First-principles data

Formula	System	Functional	Remark	Initial-state oxygen 1s core-electron binding energy minus its mean value in the film without defects [eV]	Initial-state contribution to the O 1s binding energy shift, referenced to the same atom with no defect present [eV]
amorphous In-Zn-O with In:Zn = 2:1	O atom (bonded to 4 In; 3.68 Å from the defect) at interstitial H (charge +1; as a hydroxyl; nearest metals Zn at 2.4 Å, Zn at 2.5 Å, Zn at 2.5 Å, In at 2.8 Å and Zn at 2.9 Å)	r2SCAN	not checked against measurements; a learned potential made the glass; without the cell's charged background, about 0.2 eV higher per unit of positive charge; with the core hole its sign may differ	-0.32	0.05